DFT results

InGa3BP5 (R3m), (11-20) facet, 3.8 Å thick by HSE06 hybrid DFT -> surface energy 0.43 J m⁻²
FeRh2Pt (I-4m2), (100) facet, 7.6 Å thick by DFT-LDA (remark: doubtful: it includes the strain energy of another functional's geometry) -> surface energy 2.79 J m⁻²
In4AlPSb4 (Imm2), (100) surface, 4.4 Å film by MACE-MPA-0 (machine-learned potential) -> surface energy 0.34 J m⁻²
Hg2ZnS3 (Cmc21), (010) facet, 7.0 Å thick by HSE06 hybrid DFT -> surface energy 0.23 J m⁻²
MgLa2 (P4/mmm), (110) facet, 10.6 Å thick by SG4 (remark: doubtful: it includes the strain energy of another functional's geometry) -> surface energy 0.84 J m⁻²
MnFe2Ni3 (Amm2), (010) surface, 3.4 Å film by r2SCAN meta-GGA (remark: doubtful: it includes the strain energy of another functional's geometry) -> surface energy 2.05 J m⁻²
Ag4In5 (C2/m), (100) surface, 5.0 Å film by HSE06 hybrid DFT (remark: doubtful: it includes the strain energy of another functional's geometry) -> surface energy 0.58 J m⁻²
NbMn4P2 (P42/mnm), (100) facet, 10.0 Å thick by DFT (PBEsol) (remark: doubtful) -> surface energy 2.65 J m⁻²
In2AlAs3 (P63mc), (10-10) surface, 3.6 Å film by PET-OMat-S (machine-learned potential) -> surface energy 0.39 J m⁻²
CaPdAuGa2 (P4/nmm), (100) facet, 8.4 Å thick by PET-OMat-S (machine-learned potential) -> surface energy 0.78 J m⁻²
LuAgSn (P63mc), (11-20) facet, 9.2 Å thick by MACE-MPA-0 (machine-learned potential) -> surface energy 0.98 J m⁻²
PbClI (P4/nmm), (100) facet, 11.8 Å thick by DFT (PBEsol) -> surface energy 0.14 J m⁻²